Relaxed structures from a DFT study of In on Al's site near the interface of Al2O3 on As-terminated In0.5Ga0.5As(001)

They can include metastable forms and reference structures, such as a clean host or a free molecule. Learned potentials proposed many of the starting structures, and made any amorphous part.

A periodic cell (Al57As56Ga24H4In25O81), relaxed in r2SCAN:
247
Lattice="11.849 0 0 0 11.7451 0 -0.5169 -0.4714 31.2563" pbc="T T T"
As 0.937 0.753 0.233
As 7.936 2.075 0.24
As 4.136 4.71 0.208
As 8.117 7.746 0.256
As 10.645 4.83 0.387
H 5.243 5.735 0.406
As 0.663 6.5 0.464
As 3.48 9.371 0.643
As 9.602 9.707 0.635
In 11.804 2.766 1.568
In 5.802 8.725 1.556
Ga 2.657 11.482 1.609
Ga 8.524 0.008 1.744
In 5.726 2.947 1.683
Ga 2.615 5.721 1.891
Ga 9.012 5.941 1.851
In 11.701 8.608 1.864
As 4.115 1.312 3.018
As 10.087 1.388 3.111
As 7.395 4.42 3.111
As 4.185 7.194 3.177
As 7.261 10.176 3.216
As 1.421 4.123 3.301
As 1.396 10.134 3.297
As 10.146 7.29 3.504
Ga 8.697 2.834 4.575
In 5.665 11.671 4.642
Ga 2.858 2.73 4.675
In 5.721 5.722 4.686
Ga 2.811 8.644 4.669
In 11.593 11.618 4.666
In 11.725 5.652 4.776
Ga 8.664 8.75 4.765
As 1.435 1.29 6.125
As 7.334 1.363 6.083
As 4.133 10.156 6.14
As 4.184 4.202 6.167
As 10.033 4.229 6.159
As 1.466 7.186 6.169
As 7.299 7.224 6.161
As 10.052 10.176 6.206
Ga 8.68 -0.092 7.598
In 11.69 2.774 7.589
Ga 2.811 5.702 7.596
Ga 8.685 5.747 7.602
In 5.726 8.703 7.631
In 11.678 8.652 7.621
Ga 2.773 11.587 7.629
In 5.781 2.772 7.653
As 4.162 1.301 9.11
As 10.078 1.324 9.059
As 1.426 4.264 9.059
As 7.348 4.287 9.107
As 4.15 7.176 9.063
As 10.054 7.194 9.092
As 1.428 10.115 9.106
As 7.341 10.174 9.079
In 11.66 -0.148 10.538
Ga 2.8 2.816 10.525
Ga 8.748 2.806 10.515
In 11.644 5.687 10.541
Ga 2.789 8.604 10.544
In 5.77 -0.148 10.608
In 5.729 5.752 10.575
Ga 8.687 8.695 10.55
As 1.4 1.377 11.962
As 7.398 1.385 12.012
As 10.097 4.192 12.049
As 1.389 7.146 12.006
As 7.317 7.227 12.036
As 4.206 10.023 12.003
As 10.066 10.156 12.027
As 4.135 4.276 12.055
Ga 2.809 -0.157 13.259
Ga 8.685 5.699 13.409
Ga 8.756 -0.053 13.5
In 5.837 2.875 13.493
Ga 2.709 5.696 13.529
In 11.625 8.606 13.453
In -0.133 2.771 13.589
In 5.762 8.632 13.654
As 4.208 1.241 14.699
As 1.391 10.232 14.722
As 10.029 7.085 14.886
As 7.503 10.182 14.947
As 7.364 4.374 15.035
As 4.059 7.093 15.042
As 10.17 1.322 15.145
As 1.436 4.189 15.154
Ga 2.685 8.791 16.195
In 5.754 -0.159 16.27
Ga 2.918 2.485 16.344
Ga 8.798 8.576 16.448
Ga 8.767 2.929 16.465
In 11.547 5.688 16.502
In -0.138 11.368 16.545
In 5.695 5.697 16.668
As 6.613 7.992 17.442
As 0.734 7.904 17.512
As 7.346 1.412 17.749
As 3.839 10.48 17.74
H 8.444 0.365 17.773
As 2.064 0.569 17.822
As 4.552 3.496 17.819
As 10.669 9.41 17.986
As 10.026 4.438 18.265
H 1.199 7.683 18.934
Al 2.99 4.076 19.453
O 1.376 4.756 19.73
O 9.582 -0.238 19.761
O 6.892 5.889 19.842
Al 6.974 7.825 19.819
Al -0.096 3.67 19.884
O 0.146 1.892 19.952
Al 8.656 5.697 19.974
O 7.015 9.568 20.057
In 5.18 10.714 20.091
Al 7.489 1.8 20.188
Al 1.921 0.968 20.272
O 8.816 7.46 20.376
O 3.851 0.567 20.514
Al 10.491 1.021 20.468
O 9.191 2.327 20.495
Al 8.232 10.732 20.511
O 3.806 5.264 20.556
O 2.701 2.729 20.734
O 6.09 2.84 20.693
O 6.986 0.234 20.79
Al 4.455 2.135 20.787
Al 5.477 5.802 20.884
Al 2.077 5.909 21.053
O 5.436 7.559 21.058
O 1.162 -0.147 21.36
O 2.572 7.57 21.44
O 11.184 3.83 21.596
O 8.768 4.948 21.606
O 0.325 6.42 21.615
Al 9.801 8.288 21.651
O -0.356 8.917 21.889
O 9.065 9.912 21.87
Al 9.359 3.303 21.999
Al 4.115 8.296 22.038
O 4.531 10.02 22.021
O 10.526 0.746 22.262
O 6.251 5.165 22.405
Al 0.617 10.401 22.436
O 4.427 2.755 22.52
Al 6.198 3.368 22.462
O 1.97 4.844 22.519
Al 1.015 7.856 22.464
O 7.792 2.542 22.594
Al 0.163 5.01 22.637
Al 2.704 3.282 22.716
Al 7.939 5.908 22.914
O 9.255 7.193 22.98
O 1.842 9.378 23.138
Al 9.712 10.876 23.203
Al 11.433 1.86 23.316
O 1.25 2.474 23.297
Al 4.751 10.993 23.521
O 5.867 0.772 23.723
O 10.086 2.979 23.667
O 4.081 7.696 23.74
O 11.367 10.756 23.856
O 8.444 0.047 23.986
Al 7.45 1.507 24.002
O 3.515 0.543 24.106
O 1.214 7.234 24.14
O 6.155 3.164 24.311
O 11.417 5.152 24.321
O 7.085 7.051 24.255
O 6.095 10.021 24.327
Al 4.626 1.966 24.419
O 8.322 4.858 24.373
O 9.024 9.458 24.52
O 3.222 3.338 24.614
Al 8.795 7.737 24.625
Al 2.56 8.545 24.595
Al 5.389 7.191 24.798
O 3.735 9.98 24.849
Al 9.947 4.271 24.888
Al 7.674 10.466 24.918
O -0.01 1.433 25.004
Al 6.696 4.654 25.109
Al 1.536 2.437 25.187
O 5.126 5.484 25.279
Al -0.135 -0.248 25.411
Al 0.831 5.976 25.371
Al 3.002 -0.273 25.656
O 7.888 1.67 25.806
Al 3.62 4.631 25.819
O 2.516 5.932 25.974
O 9.568 6.99 25.956
Al 5.284 9.873 25.957
O 1.343 10.775 25.964
O 4.934 2.002 26.249
O 0.994 3.778 26.201
O 2.449 1.342 26.268
O 5.314 8.115 26.317
O 2.217 8.458 26.349
O 9.859 3.455 26.447
O 10.319 0.066 26.491
Al 9.507 1.674 26.61
O 7.077 10.286 26.562
Al 6.551 2.345 26.756
O 6.832 4.106 26.754
O 0.303 6.669 26.946
O 4.396 11.14 26.867
Al 10.602 7.552 27.225
O 11.143 9.253 27.265
Al 1.132 9.578 27.361
Al 3.497 2.047 27.526
O 3.505 3.865 27.46
Al 2.159 7.003 27.49
Al 1.114 3.685 27.961
Al 10.609 10.825 27.987
Al 5.213 7.643 28.052
Al 7.662 10.045 28.226
Al 9.691 3.721 28.303
Al 6.759 4.856 28.349
O 3.843 6.551 28.276
O 9.366 1.948 28.381
O 6.885 2.038 28.425
O 6.589 6.59 28.418
O 8.359 8.491 28.371
O 0.442 11.134 28.396
O 1.828 2.144 28.597
Al 4.735 11.23 28.631
O 11.356 4.134 28.652
O 1.702 5.298 28.71
O 1.761 8.454 28.684
O 9.028 11.129 28.702
O 8.467 4.928 28.76
O 10.326 6.79 28.827
O 4.696 9.182 28.783
O 4.438 1.352 28.897
Al 3.621 4.907 28.982
O 6.529 11.196 28.996
Al 8.43 6.883 29.079
Al 7.984 0.818 29.201
O 5.423 4.112 29.218
O 2.958 11.05 29.175
Al 1.537 0.475 29.344
Al -0.077 5.772 29.294
Al 3.054 9.291 29.591
Al 5.656 2.366 29.697
H 9.492 9.445 30.458

A periodic cell (Al57As56Ga24H4In25O81), relaxed in r2SCAN:
247
Lattice="11.849 0 0 0 11.7451 0 -0.5169 -0.4714 31.2563" pbc="T T T"
As 0.939 0.76 0.229
As 7.943 2.079 0.237
As 4.144 4.722 0.213
As 8.122 7.756 0.254
As 10.655 4.852 0.392
H 5.25 5.749 0.404
As 0.675 6.519 0.469
As 3.484 9.384 0.648
As 9.606 9.718 0.632
In 11.811 2.78 1.562
In 5.808 8.737 1.554
Ga 2.662 11.499 1.606
Ga 8.529 0.021 1.741
In 5.732 2.962 1.682
Ga 2.623 5.738 1.892
Ga 9.017 5.961 1.853
In 11.707 8.629 1.863
As 4.117 1.331 3.015
As 10.09 1.407 3.105
As 7.399 4.439 3.108
As 4.19 7.211 3.176
As 7.262 10.195 3.211
As 1.423 4.141 3.296
As 1.401 10.155 3.296
As 10.15 7.312 3.504
In 5.668 -0.055 4.638
Ga 8.7 2.855 4.57
Ga 2.859 2.751 4.671
In 5.724 5.741 4.684
Ga 2.817 8.664 4.666
In 11.596 11.643 4.661
In 11.728 5.672 4.772
Ga 8.665 8.776 4.76
As 1.432 1.319 6.12
As 7.334 1.389 6.077
As 4.135 10.178 6.136
As 4.18 4.228 6.162
As 10.032 4.254 6.153
As 1.466 7.211 6.163
As 7.296 7.252 6.154
As 10.049 10.206 6.2
Ga 8.681 -0.058 7.595
In 5.777 2.798 7.642
In 11.688 2.804 7.588
Ga 2.806 5.727 7.594
Ga 8.682 5.778 7.591
In 5.729 8.73 7.634
In 11.678 8.684 7.609
Ga 2.772 11.614 7.614
As 4.152 1.332 9.093
As 10.073 1.36 9.061
As 1.418 4.296 9.061
As 7.34 4.32 9.092
As 4.142 7.206 9.058
As 10.05 7.23 9.075
As 1.421 10.154 9.091
As 7.342 10.212 9.077
In 11.668 -0.105 10.535
Ga 2.789 2.835 10.519
Ga 8.737 2.851 10.508
In 11.63 5.729 10.532
Ga 2.776 8.643 10.528
Ga 8.7 8.738 10.539
In 5.763 -0.103 10.594
In 5.715 5.771 10.564
As 1.397 1.413 11.979
As 7.381 1.435 12.003
As 10.082 4.24 12.042
As 4.131 4.283 12.044
As 1.367 7.199 11.991
As 7.317 7.259 12
As 4.186 10.075 11.978
As 10.089 10.189 12.023
Ga 2.805 -0.129 13.283
Ga 8.668 5.748 13.398
Ga 8.785 0.014 13.454
In 5.814 2.887 13.526
Ga 2.667 5.703 13.467
In -0.191 8.676 13.495
In -0.152 2.823 13.588
In 5.759 8.675 13.58
As 4.145 1.3 14.75
As 1.405 10.306 14.796
As 4.012 7.148 14.925
As 9.988 7.158 14.882
As 7.455 10.284 14.861
As 7.331 4.454 15.044
As 10.136 1.371 15.121
As 1.401 4.28 15.13
Ga 2.728 8.827 16.216
In 5.721 -0.088 16.271
Ga 8.807 8.803 16.321
Ga 2.788 2.548 16.398
Ga 8.734 2.974 16.445
In 11.521 5.772 16.5
In -0.101 -0.186 16.624
In 5.508 5.721 16.565
As 6.622 7.945 17.502
As 0.721 7.987 17.512
H 8.441 0.383 17.748
As 7.346 1.435 17.748
As 4.732 9.626 17.672
As 2.105 0.636 17.764
As 4.546 3.537 17.762
As 10.639 9.509 17.946
As 10.037 4.454 18.256
H 1.117 7.75 18.954
Al 3.006 4.028 19.451
O 1.399 4.727 19.739
O 9.598 -0.236 19.764
O 6.92 5.88 19.831
Al -0.094 3.676 19.886
Al 7.003 7.799 19.908
O 0.122 1.907 20.007
Al 8.685 5.668 19.987
O 7.09 9.525 20.113
In 5.234 10.673 20.093
Al 1.853 0.976 20.178
Al 7.492 1.784 20.19
O 3.901 0.504 20.406
O 8.845 7.433 20.383
Al 10.487 1.024 20.488
O 9.187 2.327 20.5
Al 8.274 10.719 20.532
O 3.826 5.229 20.556
O 2.734 2.684 20.742
O 6.077 2.805 20.697
O 7.015 0.211 20.793
Al 4.461 2.052 20.82
Al 5.494 5.761 20.873
Al 2.106 5.88 21.053
O 5.472 7.522 21.08
O 1.176 -0.163 21.314
O 2.607 7.543 21.436
O 11.177 3.846 21.598
O 8.767 4.933 21.618
O 0.356 6.407 21.611
Al 9.835 8.269 21.659
O -0.322 8.9 21.876
O 9.114 9.898 21.883
Al 9.366 3.293 22.009
Al 4.14 8.274 22.045
O 4.562 9.996 22.025
O 10.526 0.737 22.278
O 6.26 5.135 22.399
Al 0.649 10.394 22.411
O 4.436 2.696 22.54
Al 6.202 3.339 22.466
O 1.985 4.816 22.52
Al 1.048 7.845 22.452
O 7.799 2.522 22.599
Al 0.18 5.003 22.638
Al 2.712 3.246 22.712
Al 7.945 5.892 22.925
O 9.271 7.176 22.983
O 1.874 9.368 23.123
Al 9.742 10.867 23.215
Al 11.439 1.847 23.328
O 1.258 2.449 23.303
Al 4.772 10.964 23.53
O 5.885 0.744 23.737
O 10.097 2.97 23.674
O 4.098 7.677 23.746
O 11.403 10.744 23.847
O 8.462 0.028 23.993
Al 7.465 1.486 24.008
O 3.53 0.516 24.108
O 1.233 7.229 24.132
O 6.163 3.142 24.315
O 11.434 5.144 24.322
O 7.098 7.038 24.25
O 6.117 9.992 24.333
Al 4.636 1.94 24.424
O 8.331 4.841 24.38
O 9.049 9.441 24.533
O 3.232 3.316 24.617
Al 8.812 7.721 24.628
Al 2.577 8.534 24.593
Al 5.405 7.174 24.804
Al 9.962 4.266 24.894
O 3.757 9.959 24.855
Al 7.694 10.447 24.924
O -0.006 1.42 25.017
Al 6.706 4.628 25.116
Al 1.548 2.419 25.193
O 5.14 5.466 25.281
Al -0.116 -0.266 25.411
Al 0.846 5.976 25.364
Al 3.019 -0.294 25.661
O 7.905 1.654 25.808
Al 3.63 4.612 25.818
O 2.527 5.914 25.971
O 9.581 6.965 25.957
Al 5.305 9.854 25.964
O 1.36 10.755 25.965
O 1.004 3.755 26.208
O 2.464 1.321 26.27
O 4.946 1.98 26.253
O 5.333 8.096 26.324
O 2.232 8.44 26.348
O 9.871 3.442 26.45
O 10.331 0.043 26.487
Al 9.526 1.658 26.608
O 7.093 10.273 26.568
Al 6.564 2.323 26.758
O 6.842 4.085 26.76
O 0.316 6.66 26.938
O 4.414 11.12 26.871
Al 10.614 7.533 27.225
O 11.156 9.235 27.264
Al 1.145 9.559 27.36
Al 3.509 2.031 27.529
O 3.519 3.85 27.461
Al 2.169 6.985 27.49
Al 1.122 3.67 27.965
Al 10.62 10.806 27.985
Al 5.223 7.625 28.058
Al 7.676 10.029 28.231
Al 9.702 3.706 28.302
O 3.853 6.534 28.277
O 9.381 1.932 28.38
O 6.898 2.017 28.426
Al 6.769 4.837 28.354
O 6.6 6.572 28.425
O 8.373 8.474 28.367
O 0.453 11.117 28.396
O 1.841 2.13 28.598
Al 4.748 11.213 28.635
O 11.366 4.116 28.662
O 1.709 5.284 28.711
O 1.773 8.437 28.684
O 9.042 11.113 28.704
O 8.477 4.911 28.764
O 10.338 6.772 28.827
O 4.706 9.164 28.789
O 4.449 1.336 28.9
Al 3.631 4.891 28.983
O 6.542 11.178 29.003
Al 8.442 6.868 29.08
Al 8 0.803 29.203
O 5.433 4.093 29.222
O 2.967 11.036 29.172
Al 1.546 0.461 29.341
Al -0.07 5.753 29.307
Al 3.062 9.278 29.592
Al 5.67 2.348 29.697
H 9.499 9.456 30.456

A periodic cell (Al57As56Ga24H4In25O81), relaxed in r2SCAN:
247
Lattice="11.849 0 0 0 11.7451 0 -0.5169 -0.4714 31.2563" pbc="T T T"
As 0.908 0.724 0.246
As 7.938 2.06 0.228
As 4.144 4.734 0.238
As 8.112 7.766 0.269
As 10.644 4.852 0.426
H 5.255 5.753 0.433
As 0.665 6.517 0.5
As 3.455 9.357 0.647
As 9.605 9.721 0.637
In 5.789 8.741 1.55
In 11.805 2.766 1.564
Ga 2.645 11.476 1.612
Ga 8.522 0.015 1.745
In 5.736 2.941 1.674
Ga 2.617 5.739 1.912
Ga 9.006 5.959 1.873
In 11.699 8.629 1.877
As 4.112 1.317 3.009
As 10.084 1.399 3.111
As 7.391 4.426 3.111
As 4.189 7.21 3.187
As 7.255 10.185 3.211
As 1.421 4.125 3.3
As 1.398 10.142 3.314
As 10.143 7.312 3.516
In 5.666 -0.061 4.635
Ga 8.699 2.847 4.572
Ga 2.861 2.737 4.668
In 5.723 5.733 4.684
Ga 2.817 8.655 4.678
In 11.593 11.637 4.663
In 11.726 5.662 4.767
Ga 8.658 8.771 4.766
As 1.438 1.305 6.121
As 7.336 1.377 6.077
As 4.142 10.169 6.14
As 4.184 4.213 6.157
As 10.036 4.243 6.154
As 1.468 7.193 6.164
As 7.298 7.238 6.157
As 10.051 10.196 6.2
Ga 8.687 -0.069 7.591
In 5.784 2.79 7.638
In 11.695 2.791 7.582
Ga 2.813 5.709 7.588
Ga 8.689 5.765 7.589
In 5.735 8.719 7.633
In 11.683 8.671 7.602
Ga 2.78 11.602 7.615
As 4.165 1.322 9.091
As 10.084 1.345 9.056
As 1.433 4.275 9.055
As 7.352 4.303 9.091
As 4.153 7.184 9.051
As 10.06 7.215 9.07
As 1.431 10.135 9.085
As 7.355 10.197 9.073
In -0.166 -0.121 10.525
Ga 2.804 2.821 10.517
Ga 8.75 2.832 10.504
In 11.644 5.709 10.515
Ga 2.789 8.621 10.515
Ga 8.714 8.723 10.531
In 5.785 -0.109 10.583
In 5.73 5.757 10.56
As 4.208 10.059 11.95
As 1.414 1.392 11.971
As 7.403 1.416 12.008
As 10.106 4.217 12.029
As 4.151 4.267 12.043
As 1.382 7.171 11.976
As 7.339 7.242 11.992
As 10.107 10.173 12.015
Ga 2.829 -0.155 13.258
Ga 8.696 5.724 13.378
Ga 8.814 -0.005 13.455
In 5.835 2.872 13.528
Ga 2.684 5.685 13.46
In -0.18 8.643 13.472
In -0.135 2.801 13.579
In 5.787 8.679 13.555
As 4.174 1.255 14.732
As 1.431 10.265 14.758
As 10.008 7.133 14.87
As 4.029 7.169 14.889
As 7.487 10.264 14.86
As 7.367 4.443 15.024
As 10.168 1.349 15.134
As 1.433 4.239 15.119
Ga 2.75 8.818 16.216
In 5.776 -0.088 16.271
Ga 8.832 8.774 16.321
Ga 2.851 2.511 16.388
Ga 8.752 2.959 16.441
In 5.52 5.737 16.497
In 11.566 5.748 16.462
In -0.057 -0.251 16.589
As 6.64 7.928 17.489
As 0.758 7.952 17.498
As 2.189 0.517 17.74
As 4.624 3.563 17.662
As 4.774 9.646 17.692
H 8.447 0.413 17.803
As 7.343 1.461 17.765
As 10.679 9.473 17.936
As 10.073 4.453 18.226
H 1.154 7.703 18.937
Al 3.092 3.865 19.404
O 9.678 -0.29 19.705
O 1.474 4.573 19.745
O 6.977 5.771 19.766
O 0.023 1.913 19.91
Al -0.104 3.693 19.87
Al 7.024 7.71 19.886
Al 1.58 0.992 20.027
Al 8.736 5.617 19.961
O 7.153 9.44 20.098
Al 7.442 1.769 20.222
In 5.305 10.558 20.178
O 2.853 2.341 20.408
O 8.869 7.377 20.351
Al 10.42 1.022 20.478
O 9.143 2.316 20.507
O 3.864 5.071 20.546
Al 8.345 10.656 20.453
O 7.138 0.148 20.761
O 6.011 2.721 20.795
Al 5.547 5.613 20.801
Al 2.154 5.76 21.013
O 5.503 7.371 21.015
Al 4.43 1.925 21.089
O 1.116 -0.177 21.229
O 4.456 0.282 21.444
O 2.639 7.427 21.382
O 0.372 6.333 21.539
O 11.22 3.778 21.61
O 8.85 4.922 21.605
Al 9.818 8.226 21.637
O -0.328 8.831 21.79
O 9.146 9.872 21.842
Al 9.39 3.274 22.024
Al 4.183 8.09 22.029
O 4.682 9.731 22.034
O 10.533 0.758 22.26
Al 1.071 7.804 22.341
Al 0.609 10.35 22.328
O 6.311 5.096 22.364
O 1.988 4.813 22.545
O 7.828 2.595 22.647
O 4.331 2.866 22.615
Al 6.181 3.315 22.556
Al 0.178 4.989 22.64
Al 7.964 5.816 22.903
O 9.171 7.184 22.976
O 1.866 9.347 23.004
Al 2.721 3.371 23.082
Al 9.703 10.824 23.202
Al 4.806 11.204 23.156
Al 11.456 1.842 23.326
O 1.275 2.462 23.394
O 5.934 0.968 23.65
O 10.129 2.966 23.698
O 4.041 7.578 23.746
O 11.367 10.668 23.793
O 8.481 0.048 23.987
Al 7.545 1.535 24.026
O 1.185 7.259 24.054
O 3.609 0.538 24.151
O 11.439 5.154 24.331
O 6.033 10.239 24.254
O 6.135 3.271 24.39
O 8.371 4.831 24.382
O 7.023 6.891 24.362
Al 4.676 1.976 24.53
Al 2.527 8.552 24.541
O 8.944 9.424 24.475
Al 8.728 7.7 24.638
O 3.215 3.318 24.8
Al 9.979 4.256 24.921
Al 5.307 7.141 24.857
O 3.661 9.9 24.87
Al 7.635 10.487 24.882
O -0.027 1.325 24.988
Al 6.716 4.781 25.148
Al 1.474 2.321 25.318
Al 0.758 6.13 25.34
Al -0.168 -0.355 25.375
O 5.066 5.479 25.415
Al 3.02 -0.336 25.635
O 7.92 1.682 25.816
Al 5.23 9.899 25.841
O 1.326 10.722 25.937
Al 3.584 4.632 25.956
O 2.386 5.848 25.988
O 9.544 6.982 25.955
O 2.467 1.251 26.325
O 4.962 2.005 26.326
O 0.9 3.588 26.333
O 5.297 8.147 26.304
O 2.127 8.365 26.302
O 10.31 0.026 26.479
O 9.863 3.447 26.481
O 7.069 10.233 26.512
Al 9.54 1.657 26.626
Al 6.59 2.401 26.753
O 6.878 4.157 26.777
O 4.402 11.113 26.859
O 0.221 6.675 26.952
O 11.122 9.244 27.249
Al 10.52 7.563 27.267
Al 1.115 9.531 27.329
Al 2.094 6.953 27.503
Al 3.492 1.999 27.581
O 3.463 3.827 27.553
Al 5.182 7.641 28.032
Al 10.614 10.812 27.986
Al 1.087 3.63 28.053
O 3.824 6.514 28.233
Al 7.676 10.007 28.165
Al 9.677 3.703 28.333
O 8.422 8.459 28.313
O 9.381 1.917 28.396
O 6.907 2.037 28.419
Al 6.755 4.873 28.38
O 6.572 6.61 28.44
O 0.446 11.1 28.397
Al 4.743 11.185 28.616
O 1.837 2.097 28.67
O 11.331 4.103 28.742
O 1.662 5.303 28.738
O 1.759 8.435 28.666
O 9.027 11.096 28.687
O 8.459 4.924 28.807
O 4.68 9.156 28.806
O 4.459 1.311 28.931
O 10.312 6.778 28.872
Al 3.61 4.902 29.029
O 6.546 11.156 28.958
Al 8.425 6.88 29.111
Al 7.976 0.778 29.182
O 5.428 4.101 29.237
O 2.962 11.028 29.184
Al -0.108 5.752 29.343
Al 1.533 0.426 29.364
Al 3.037 9.274 29.591
Al 5.678 2.347 29.687
H 9.492 9.456 30.458

A periodic cell (Al57As56Ga24H4In25O81), relaxed in HSE06:
247
Lattice="11.849 0 0 0 11.7451 0 -0.5169 -0.4714 31.2563" pbc="T T T"
As 0.931 0.75 0.231
As 7.944 2.074 0.234
As 4.155 4.722 0.209
As 8.118 7.754 0.269
As 10.657 4.846 0.388
H 5.256 5.755 0.398
As 0.664 6.511 0.466
As 9.598 9.703 0.64
As 3.467 9.361 0.652
In 5.8 8.738 1.55
In 11.811 2.776 1.557
Ga 2.663 11.493 1.602
Ga 8.526 0.014 1.741
In 5.725 2.955 1.674
Ga 2.623 5.738 1.882
Ga 9.013 5.949 1.853
In 11.704 8.62 1.858
As 4.121 1.325 3.013
As 10.092 1.403 3.099
As 7.391 4.426 3.102
As 4.193 7.208 3.169
As 7.254 10.19 3.205
As 1.417 4.141 3.287
As 1.395 10.147 3.288
As 10.153 7.304 3.499
In 5.667 -0.061 4.636
Ga 8.699 2.848 4.568
Ga 2.854 2.748 4.666
In 5.723 5.737 4.676
Ga 2.813 8.659 4.661
In 11.596 11.637 4.653
In 11.727 5.668 4.768
Ga 8.663 8.77 4.755
As 1.424 1.315 6.115
As 7.328 1.384 6.075
As 7.291 7.246 6.149
As 4.136 10.174 6.133
As 4.182 4.227 6.155
As 10.036 4.251 6.151
As 1.459 7.207 6.161
As 10.052 10.203 6.194
Ga 8.68 -0.063 7.593
In 5.775 2.797 7.637
In 11.686 2.8 7.586
Ga 2.804 5.724 7.592
Ga 8.682 5.775 7.59
In 5.727 8.726 7.629
In 11.676 8.682 7.605
Ga 2.77 11.612 7.613
As 4.155 1.332 9.092
As 10.076 1.357 9.061
As 1.412 4.293 9.06
As 7.334 4.317 9.09
As 4.145 7.204 9.058
As 10.053 7.229 9.074
As 1.414 10.152 9.09
As 7.336 10.207 9.075
In 11.667 -0.107 10.537
Ga 2.789 2.836 10.521
Ga 8.734 2.848 10.509
In 11.631 5.73 10.532
Ga 2.775 8.643 10.528
Ga 8.7 8.736 10.54
In 5.764 -0.104 10.589
In 5.714 5.769 10.563
As 1.392 1.412 11.981
As 7.374 1.431 12.005
As 10.085 4.241 12.041
As 4.135 4.284 12.047
As 1.363 7.199 11.994
As 7.31 7.258 12
As 4.191 10.077 11.977
As 10.091 10.188 12.028
Ga 2.809 -0.126 13.284
Ga 8.665 5.746 13.398
Ga 8.782 0.012 13.459
In 5.812 2.884 13.528
Ga 2.669 5.706 13.474
In -0.19 8.677 13.499
In -0.155 2.824 13.587
In 5.758 8.676 13.578
As 4.145 1.305 14.76
As 1.407 10.305 14.797
As 4.018 7.157 14.932
As 9.989 7.158 14.882
As 7.44 10.284 14.866
As 7.323 4.453 15.046
As 10.138 1.374 15.123
As 1.39 4.283 15.132
Ga 2.729 8.833 16.228
In 5.716 -0.083 16.28
Ga 8.807 8.807 16.315
Ga 2.781 2.558 16.402
Ga 8.736 2.98 16.451
In 11.517 5.778 16.502
In -0.091 -0.179 16.612
In 5.502 5.723 16.566
As 6.615 7.945 17.507
As 0.707 7.997 17.503
H 8.445 0.386 17.748
As 7.348 1.435 17.746
As 4.748 9.622 17.675
As 2.114 0.627 17.761
As 4.554 3.535 17.763
As 10.642 9.523 17.926
As 10.042 4.452 18.261
H 1.096 7.754 18.944
Al 3.009 4.011 19.462
O 9.586 -0.238 19.768
O 1.402 4.708 19.75
O 6.919 5.876 19.842
Al -0.093 3.661 19.896
Al 6.998 7.789 19.917
O 0.113 1.893 20.008
Al 8.683 5.663 19.996
O 7.082 9.512 20.127
In 5.227 10.656 20.102
Al 1.84 0.958 20.178
Al 7.486 1.769 20.19
O 3.899 0.484 20.41
O 8.843 7.425 20.388
Al 10.476 1.016 20.495
O 9.178 2.32 20.505
Al 8.266 10.71 20.53
O 3.827 5.214 20.565
O 6.068 2.781 20.706
O 7.003 0.196 20.78
Al 4.456 2.026 20.833
O 2.737 2.665 20.75
Al 5.493 5.749 20.881
Al 2.108 5.859 21.066
O 5.465 7.507 21.091
O 1.157 -0.181 21.311
O 2.604 7.525 21.44
O 11.178 3.829 21.606
O 8.768 4.92 21.623
O 0.363 6.382 21.622
Al 9.815 8.262 21.67
O -0.337 8.874 21.88
O 9.11 9.896 21.883
Al 9.362 3.28 22.015
O 4.558 9.981 22.031
Al 4.131 8.261 22.053
O 10.519 0.73 22.283
O 6.26 5.114 22.402
Al 1.043 7.828 22.448
Al 0.63 10.375 22.406
O 4.433 2.676 22.549
Al 6.198 3.318 22.471
O 1.992 4.799 22.53
O 7.795 2.507 22.606
Al 0.189 4.978 22.648
Al 2.713 3.229 22.717
Al 7.94 5.867 22.93
O 9.235 7.171 22.986
O 1.861 9.355 23.114
Al 9.727 10.856 23.222
Al 11.44 1.838 23.323
O 1.254 2.445 23.304
Al 4.761 10.95 23.539
O 5.88 0.731 23.747
O 10.098 2.959 23.675
O 4.086 7.669 23.753
O 11.387 10.726 23.847
O 8.45 0.015 24.004
Al 7.458 1.476 24.017
O 3.53 0.499 24.117
O 1.225 7.226 24.13
O 6.162 3.131 24.321
O 11.435 5.132 24.332
O 7.079 6.993 24.278
O 6.099 9.979 24.342
Al 4.632 1.925 24.433
O 8.332 4.825 24.384
O 9.019 9.426 24.525
O 3.226 3.296 24.62
Al 8.787 7.706 24.634
Al 2.561 8.527 24.59
Al 5.381 7.154 24.815
Al 9.962 4.247 24.896
O 3.743 9.945 24.86
Al 7.675 10.436 24.926
O 0.004 1.397 25
Al 6.694 4.634 25.106
Al 1.548 2.397 25.193
O 5.113 5.446 25.279
Al -0.121 -0.279 25.408
Al 0.83 5.994 25.366
Al 3.014 -0.308 25.667
O 7.898 1.648 25.812
Al 3.603 4.594 25.822
O 2.503 5.898 25.976
O 9.577 6.975 25.959
Al 5.293 9.835 25.971
O 1.352 10.742 25.966
O 1.006 3.716 26.218
O 2.463 1.303 26.274
O 4.94 1.975 26.257
O 5.317 8.079 26.331
O 2.209 8.424 26.342
O 10.339 0.05 26.493
O 9.866 3.429 26.453
Al 9.514 1.652 26.618
O 7.081 10.25 26.568
Al 6.556 2.331 26.749
O 6.832 4.092 26.753
O 0.303 6.655 26.948
O 4.406 11.103 26.873
Al 10.6 7.533 27.235
O 11.147 9.232 27.272
Al 1.134 9.547 27.361
Al 3.502 2.019 27.531
O 3.506 3.837 27.465
Al 2.159 6.977 27.491
Al 1.123 3.652 27.968
Al 10.621 10.807 27.986
Al 5.211 7.612 28.066
Al 7.671 10.019 28.229
Al 9.695 3.699 28.307
O 3.84 6.522 28.278
O 9.371 1.927 28.385
O 6.894 2.013 28.414
Al 6.762 4.833 28.351
O 6.588 6.566 28.438
O 8.366 8.466 28.381
O 0.454 11.103 28.401
O 1.843 2.114 28.604
Al 4.745 11.205 28.633
O 11.361 4.103 28.658
O 1.7 5.268 28.715
O 1.776 8.434 28.678
O 9.036 11.108 28.693
O 8.467 4.904 28.763
O 10.326 6.76 28.828
O 4.703 9.153 28.794
O 4.448 1.325 28.898
Al 3.62 4.879 28.981
O 6.54 11.17 28.998
Al 8.431 6.861 29.091
Al 7.988 0.795 29.195
O 5.428 4.083 29.217
O 2.972 11.029 29.183
Al 1.548 0.448 29.346
Al -0.08 5.739 29.299
Al 3.061 9.27 29.593
Al 5.669 2.34 29.685
H 9.479 9.446 30.463
